Calculated properties

Al2GeMn2 (P-3m1); LDA (remark: doubtful: it includes the strain energy of another functional's geometry); formation enthalpy -0.07 eV atom⁻¹
SeZn (P6222); r²SCAN (remark: doubtful: it includes the strain energy of another functional's geometry); formation enthalpy -0.68 eV atom⁻¹ [experimental value: SeZn (F-43m): formation enthalpy -163 kJ/mol (298 K)]
ordered Cs0.5Rb0.5LiTe (P4mm); HSE; formation enthalpy -1.19 eV atom⁻¹
Ge2Mg (R-3m); vdW-DF2; formation enthalpy -0.02 eV atom⁻¹
Mg2N3Ta (Cmc21); RPA@r2SCAN; formation enthalpy -1.16 eV atom⁻¹
CSiSnTa (R3m); GGA-PBEsol; formation enthalpy 0.70 eV atom⁻¹
AgAu3Ta4Zr4 (I4mm); GGA-PBEsol; formation enthalpy -0.28 eV atom⁻¹
CrCoGe (P63/mmc); PET-OMat-S (machine-learned potential); formation enthalpy -0.10 eV atom⁻¹
Au4PdSn3 (Pmm2); r²SCAN; formation enthalpy -0.07 eV atom⁻¹
F6SnSr (Fm-3m); r²SCAN; formation enthalpy -3.32 eV atom⁻¹
CdSSeSn (P-6m2); r²SCAN; formation enthalpy -0.50 eV atom⁻¹
orthorhombic BCr; PET-OMat-S (machine-learned potential); formation enthalpy -0.53 eV atom⁻¹ [experimental value: formation enthalpy -75.4 kJ/mol (orthorhombic)]
Al2YZn2 (I4/mmm); r²SCAN; formation enthalpy -0.47 eV atom⁻¹
Al2AsIn2NP2 (Pm); LDA; formation enthalpy -0.45 eV atom⁻¹
HfN2Sc2 (R-3m); MS0 (remark: doubtful: it includes the strain energy of another functional's geometry); formation enthalpy -1.56 eV atom⁻¹
C5Si3TiW (P3m1); SCAN+rVV10; formation enthalpy 0.01 eV atom⁻¹